HSE predicts that a vanadium dopant on a silicon site neighboring a beryllium dopant on a silicon site in 4H-SiC [P63mc, no. 186] (4H polytype, charge 0, spin 1/2, on the hexagonal site of Si and the quasi-cubic site of Si, about C1 symmetry, nucleus: C with 3 Si at 1.86 Å, with the most spin) has a principal ¹³C hyperfine value (smallest in size) of 16.5 MHz, a principal ¹³C hyperfine value (middle in size) of 16.6 MHz, a principal ¹³C hyperfine value (largest in size) of 168 MHz and a core-polarization part of the isotropic ¹³C hyperfine coupling of -57.8 MHz. PBEsol with a finer k-mesh on r2SCAN+rVV10 geometries gives a shorted capacitor of polar (Pca21) ZrO2 (001) on Ti-ended TiN(111) and under Mo(110) (8 cation planes thick, rock-salt TiN and bcc Mo strained to fit the film, abrupt single-domain model, polarization counted from cubic fluorite, polarized toward the top interface) (remark: the same calculation in HSE06 missed its lab check) an electron barrier (interface that the polarization points away from) of 0.73 eV, an electron barrier (interface that the polarization points toward) of 1.30 eV, a hole barrier (interface that the polarization points away from) of 3.12 eV and a hole barrier (interface that the polarization points toward) of 2.55 eV. r2SCAN+rVV10 gives antipolar orthorhombic (Pbca) Hf0.75Zr0.25O2 with La on 12.5% of the cation sites and compensating vacancies on 3.12% of the O sites (stress-free, one quasi-random Hf21Zr7La4O62 cell) (remark: not checked against measurements) an energy relative to the polar Pca21 phase of -6.1 meV per formula unit. r²SCAN gives a Zn atom (neighbours O at 1.93, 2.04 and 2.11 Å; H at 1.70 Å; nearest metal Zn at 2.73 Å; 1.7 Å from the defect) at an O vacancy holding one H (charge +1; as H on metal; the missing O was bonded to 1 In and 2 Zn; nearest metals Zn at 1.9 Å, In at 1.9 Å, Zn at 2.4 Å, In at 3.4 Å and In at 3.5 Å) in indium zinc oxide (amorphous, 2 In per 1 Zn) (remark: such values missed their lab check; a learned potential made the glass) a quadrupole coupling C_Q of ⁶⁷Zn of 19.7 MHz and a field-gradient asymmetry η of 0.62. r2SCAN+rVV10 gives the hexagonal La2O3(0001) surface, bare to begin with, after 0.8 O per nm² were each replaced by 2 F (1.20 nm^2 surface supercell) a shift of the vacuum level from the unmodified surface (against the potential deep in the slab) of 0.03 eV. r²SCAN predicts that an H atom (of a hydroxyl; nearest O at 0.971 and 2.31 Å; its O has In at 2.18 Å (which has 5 O), In at 2.22 Å (6 O), In at 2.55 Å (6 O)) at interstitial H (charge +1; as a hydroxyl; nearest metals In at 2.6 Å, In at 2.7 Å, In at 2.7 Å, Zn at 2.9 Å and Ga at 2.9 Å) in non-crystalline In–Ga–Zn oxide with [In]:[Ga]:[Zn] = 5:1:6 (remark: such values missed their lab check, which had only other elements; a learned potential made the glass; includes a lasting rearrangement of the glass) has a quadrupole coupling C_Q of ²H of 0.287 MHz and a field-gradient asymmetry η of 0.03. HSE06 on r2SCAN+rVV10 geometries predicts that Al-doped antipolar orthorhombic Pbca Hf0.25Zr0.75O2 with 6.25% Al on the cation sites and 1.56% charge-compensating O vacancies on the O sites (zero external stress, random alloy modelled by one Zr23Hf7Al2O63 SQS) (remark: not checked against measurements) has an energy relative to the polar Pca21 phase of 12.5 meV per formula unit. HSE06 ΔSCF on r2SCAN+rVV10 geometries gives a surface Al atom (bonded to 4 O, and to N of the adsorbate; 1.0 Å below the adsorbate-free surface's top heavy atom) beside intact adsorbed Ta(NMe2)5 on amorphous Al2O3 surface with OH at an areal density of 7.2 nm⁻² (adsorbed at an areal density of 0.45/nm²) (remark: its lab check passed, but had no case like this; one small patch, and a learned potential made the glass; the surface is metastable, as it has a lower form; partly dissociated, with a bond stretched by over 18%; its calibration, in a metal, may not carry over; at best metastable, as a reacted form is lower; a bond of the surface opens) a core-level Al 2p3/2 binding energy (from the vacuum level of the adsorbate-free surface, calibrated to one measured line) of 79.36 eV. PBEsol ΔSCF on r2SCAN geometries gives the zirconium-lanthanum pair (ZrHf–LaHf) in monoclinic HfO2 (charge -1, atom: O with 1 Zr at 1.97 Å, 1 Hf at 2.07 Å and 1 La at 2.26 Å, 2.0 Å from the defect) (remark: such values missed their lab check) a core-level O 1s binding-energy shift (relative to the same site in the perfect crystal) of -0.56 eV and a core-level O 1s binding-energy shift (relative to the mean over O's sites in the perfect crystal) of -0.80 eV. LAK on r2SCAN geometries gives a Ga atom (with a share of the trapped electrons; neighbours O at 1.87, 1.91 and 2.01 Å; nearest metal Ga at 2.43 Å; 1.79 Å from the defect) at an O vacancy (charge 0; the missing O was bonded to 2 Ga and 2 Zn; nearest metals Ga at 1.6 Å, Ga at 1.8 Å, Zn at 2.5 Å, Zn at 2.6 Å and Zn at 2.8 Å) in amorphous Ga-Zn oxide (Ga:Zn = 2:1) (remark: such values missed their lab check; a learned potential made the glass) a quadrupole coupling C_Q of ⁷¹Ga of -29.9 MHz and a field-gradient asymmetry η of 0.60. ωB97X-D3(BJ) gives the homogeneous gas reaction in which Pt(CH2CHCH2)2 oxidatively adds CH4 to afford PtH(CH2CHCH2)2(CH3) an activation entropy at 298 K and 1 bar (from separated reactants, singlet path) of -127.5 J/(mol K) and a zero-point contribution to the activation enthalpy (from separated reactants, singlet path) of -2.7 kJ/mol. HSE06-D3(BJ)//r2SCAN+rVV10 gives the reaction GeCl3* + H* → GeCl2* + HCl(g) (elimination from an adsorbed fragment; the group's Cl leaves with the other site's H) at neighbouring atoms of two dimers in one row (Ge-GeCl3 and Ge-H) on otherwise H-passivated Ge(001)-2×1 surface (periodic surface cell, 2.56 nm²) (remark: not checked against measurements; the path's product lies well above the lowest) a reaction energy (to the separated products) of 2.37 eV, a reaction energy (to the adsorbed products, before desorption) of 2.06 eV and a desorption energy of the gaseous product of 0.30 eV.